Computed values

unsupported (001) nanosheet comprising 6 cationic layers of m-HfO2 (P21/c), pristine surfaces, ε_biaxial = +3% / r²SCAN+rVV10 (remark: not checked against measurements) / average bond length of 2-fold coordinated surface O: 2.04 Å / average Bader charge on surface O atoms bonded to 2 cations: -1.29 e / average bond length of 3-fold coordinated surface O: 2.09 Å / average Bader charge on surface O atoms bonded to 3 cations: -1.31 e